Simulation summary

Ti3CuZn2 [P4/mmm] / HSE (remark: without LO-TO splitting) / top optical phonon 251 cm⁻¹